Within r2SCAN+rVV10, a film of Nb3Si2(100) on Cu(111) is found to have a work of separation of 3.37 J/m², a shortest distance across of 2.26 Å and a contact potential of -0.600 eV.
the Ca0.5Sr0.5HfO3/SrTiO3 interface, pseudomorphic on CaZrO3(001) was studied in a dielectric-dependent hybrid with spin–orbit coupling (remark: this method failed a lab check: barrier for electrons), where its electron barrier from the first layer into the second equals -2.37 eV.
PtO2 on InSe was studied in r2SCAN+rVV10 with HSE06 band edges, where its electron barrier from the lower sheet into the upper equals -0.626 eV.
Within r2SCAN+rVV10 with HSE06 band edges, ZnSe(111)A/CdBr2(0001) [4H polytype] is found to have a valence offset (film less substrate) of 2.79 eV and a conduction offset (film less substrate) of 1.24 eV.
Within HSE06, delta-lanthanum metaborate is found to have a computed least direct gap of 6.93 eV and a computed band gap with spin-orbit coupling of 6.94 eV.
a film of LaS(100) on BaMg2Sb2(0001) was studied in r2SCAN+rVV10 (remark: this method failed a lab check: work of separation), where its work of separation equals 0.976 J/m².
Within r2SCAN+rVV10, Fm-3m SrO(100) on Fddd Sc2S3(001) is found to have a work of separation of 0.961 J/m², a shortest distance across of 2.00 Å and an interface dipole of -2.44 eV.
Aea2 Si2CN4(100) on Fddd RuGa2(111) was studied in r2SCAN+rVV10 with HSE06 band edges, where its valence offset (film less substrate) equals -2.28 eV and its conduction offset (film less substrate) equals 2.90 eV.
ScOBr on GaS was studied in r2SCAN+rVV10, where its binding energy equals 10.5 meV/Å², its spacing equals 3.50 Å and its interface dipole equals -0.0274 eV.
Within r2SCAN+rVV10 with HSE06 band edges, Pnma SrCaSi(101) on P4/mbm RbAlF4(100) is found to have a valence offset (film less substrate) of 7.76 eV and a conduction offset (film less substrate) of -1.05 eV.
L12 Zr3Al was studied in r2SCAN+rVV10, where its work of adhesion to Al(001) by r2SCAN+rVV10 equals 3.30 J/m² and its wetting ratio with Al(001) by r2SCAN+rVV10 equals 1.348.
a film of BaZnO2(01-12) on Ge(110) was studied in r2SCAN+rVV10, where its work of separation equals 1.50 J/m², its shortest distance across equals 1.83 Å and its interface dipole equals -1.85 eV.
Within HSE06 with spin–orbit coupling, the Al0.125In0.875Sb/Al0.375In0.625Sb interface, pseudomorphic on InSb(001) is found to have an electron barrier from the first layer into the second of 0.250 eV, a hole barrier from the first layer into the second of 0.0447 eV, a computed first layer's gap of 0.234 eV and a computed second layer's gap of 0.528 eV.
Within r2SCAN with HSE06 band edges, TaGe2 on InAlAs2(001) (remark: this method failed a lab check: a barrier's change between two contacts on one III–V crystal; this method failed a lab check: a barrier's change between two nitrides or other such compounds on Si or Ge) is found to have an electron barrier of 0.644 eV and a hole barrier of 0.717 eV.
Tl on CdZnTe2(110) was studied in r2SCAN, where its interface energy equals 0.122 J/m².
Within r2SCAN, tetragonal ScZrN2 (space group P4/mmm) is found to have a bulk modulus of 242 GPa.